Calculated properties

With harmonic transition-state theory on r2SCAN+rVV10//rev-vdW-DF2, we obtain for the dissociation of adsorbed MoOCl4 into adsorbed MoCl4 and O on CO-precovered Mo(110) (5.3 CO per nm²) (in-plane cell area 1.12 nm²) (remark: the same calculation in rev-vdW-DF2 missed its lab check on clean surfaces' barriers; the saddle has no imaginary mode on a rigid slab; the layer rearranges into a higher form than its reference, and a lower one may exist; any barrier to entering the layer is left out; may be too fast, as any rise to the separated fragments isn't counted; further bonds break past the saddle) a common logarithm of the reaction probability per surface collision from the gas phase at 300 °C, layer blocking not included of 0.0.
Calculations on O2* → 2 O* on hfac-precovered Ru(0001) (1.3 hfac nm⁻²) (1.59 nm² cell, hfac: hexafluoroacetylacetonate) with harmonic transition-state theory on rev-vdW-DF2 (remark: this method missed its lab check on clean surfaces' barriers; any barrier to entering the layer is left out; no saddle was found on the path) yield a common logarithm of the reaction probability per surface collision from the gas phase at 300 °C, layer blocking not included of 0.0.